DFT results

Li2AgSb (space group Amm2, #38), in the unit cell of In2AgSb
functional: hybrid DFT (HSE06)
calculated Eg: 0.0 eV

BaLaFe2O5 (space group P4/mmm, #123), (001)-layered antiferromagnetic order
functional: DFT-PBEsol
calculated Eg: 0.0 eV

PbTiGeO5 (space group C2/c, #15), in the unit cell of CaTiGeO5
functional: hybrid DFT (HSE06)
calculated Eg: 3.0 eV

C13H10P4O5 (space group C2, #5)
functional: r²SCAN+D3(BJ)
calculated Eg: 2.2 eV

B4PBiSb2 (space group Pmm2, #25)
functional: hybrid DFT (HSE06)
calculated Eg: 0.5 eV

FePd5Sb (space group P4/mmm, #123)
functional: HSEsol
calculated Eg: 0.0 eV

Cd6SSeTe4 (space group P3m1, #156)
functional: PBE0
calculated Eg: 1.7 eV

MgCd3SeTe3 (space group R3m)
functional: hybrid DFT (HSE06)
calculated Eg: 1.6 eV